DFT results

RaBa<sub>3</sub>SrO(O<sub>2</sub>)<sub>4</sub> in P4/nmm by G0W0 from r2SCAN, before the exciton => calculated band gap by G0W0, before the exciton 4.73 eV
zinc-blende BeTe by G0W0 from r2SCAN, before the exciton => calculated band gap by G0W0, before the exciton 3.22 eV
Zr<sub>24</sub>Sn<sub>7</sub>RuO<sub>64</sub> in P-43m by G0W0 from r2SCAN, before the exciton => calculated band gap by G0W0, before the exciton 3.60 eV
Sr<sub>2</sub>Bi<sub>2</sub>O<sub>5</sub> in Pnma by G0W0 from r2SCAN, before the exciton => calculated band gap by G0W0, before the exciton 3.98 eV
HfSnO<sub>3</sub> in R-3 by G0W0 from r2SCAN, before the exciton => calculated band gap by G0W0, before the exciton 4.11 eV
AgBe6Au11O24 in C2/m by G0W0 from r2SCAN, before the exciton => calculated band gap by G0W0, before the exciton 2.53 eV
HfV<sub>2</sub>MoO<sub>10</sub> in Pc by G0W0 from r2SCAN, before the exciton => calculated band gap by G0W0, before the exciton 3.87 eV
BaLaMgSbO6 in Pc by G0W0 from r2SCAN, before the exciton => calculated band gap by G0W0, before the exciton 5.94 eV